DFT results

r2SCAN with HSE06 band edges predicts that C on S's site in zinc-blende CdS (F-43m) (remark: a further charge may be stable; a charge may not be stable) has a lowest stable defect charge state of -2 e.